Simulation summary

Within GGA-PBEsol, Li10 P2 Se12 Si1 (P42mc) is found to have a reciprocal of the direction-averaged inverse hole effective mass of 1.747 m_0.
Ag3 S4 Ti1 Tl1 (P-43m) was studied in GGA-PBEsol, where its reciprocal of the direction-averaged inverse hole effective mass equals 0.682 m_0, its G_VRH equals 7.33 GPa, its polycrystalline Young's modulus (Hill) equals 20.83 GPa, its stiffness matrix element C11 equals 68.20 GPa and its stiffness matrix element C12 equals 31.75 GPa.
Within HSE06+D3(BJ), C8H12O4 (P-1) (remark: doubtful) is found to have a reciprocal of the direction-averaged inverse hole effective mass of 2.416 m_0.
Cd2SnSe3S (Cm) (+2.4% uniaxial strain along [001]) was studied in GGA-PBEsol, where its reciprocal of the direction-averaged inverse hole effective mass equals 0.321 m_0, its energy relative to the unstrained structure equals 1.800 meV per atom and its axial stress under uniaxial loading (tensile positive) equals 0.951 GPa.
Within r²SCAN, vacancy-ordered double perovskite rubidium hexachloroplatinate (+0.5% biaxial strain in the (001) plane) (remark: doubtful) is found to have a reciprocal of the direction-averaged inverse hole effective mass of 2.780 m_0.
A sheet of ordered PbS0.5Se0.5 (-1.6% biaxial strain in its plane) was studied in GGA-PBEsol (remark: doubtful), where its reciprocal of the direction-averaged inverse hole effective mass equals 0.137 m_0.
Ba2Lu2O5 (Ima2) was studied in GGA-PBEsol (remark: doubtful), where its reciprocal of the direction-averaged inverse hole effective mass equals 0.859 m_0.
YSc6InN8 (C2/m) (+1% biaxial strain in the (001) plane) was studied in r²SCAN, where its reciprocal of the direction-averaged inverse hole effective mass equals 0.412 m_0, its energy relative to the unstrained structure equals 2.880 meV per atom and its mean in-plane stress (negative in compression) equals 4.051 GPa.
C4H9N7 (P21/m) was studied in HSEsol (remark: doubtful), where its reciprocal of the direction-averaged inverse hole effective mass equals 5.900 m_0.
Within GGA-PBEsol, Ag2 Al1 Sb1 Te4 (C2) (remark: doubtful: it relaxed to a cell whose proportions differ from the given one's by over 8%) is found to have a reciprocal of the direction-averaged inverse hole effective mass of 0.409 m_0.
Be2 Cd3 S1 Se4 (I-4m2) (+3% biaxial strain in the (001) plane, other dimensions held) was studied in OFR2, where its reciprocal of the direction-averaged inverse hole effective mass equals 0.320 m_0.
ordered In0.5Al1.5S0.5Te2.5 (Cm) was studied in rVV10, where its reciprocal of the direction-averaged inverse hole effective mass equals 0.403 m_0.
Within GGA-PBEsol, Br6 Cs2 Th1 (Fm-3m) (remark: doubtful) is found to have a reciprocal of the direction-averaged inverse hole effective mass of 1.484 m_0.
H1 Nb1 S1 Se1 (R3m) (-3% uniaxial strain along [11-20]) was studied in TM, where its reciprocal of the direction-averaged inverse hole effective mass equals 0.714 m_0.
Within GGA-PBEsol, FrKGaAgCl6 (F-43m) (remark: doubtful) is found to have a reciprocal of the direction-averaged inverse hole effective mass of 0.631 m_0.
SnO (Pmn21) was studied in r²SCAN+rVV10, where its reciprocal of the direction-averaged inverse hole effective mass equals 0.719 m_0.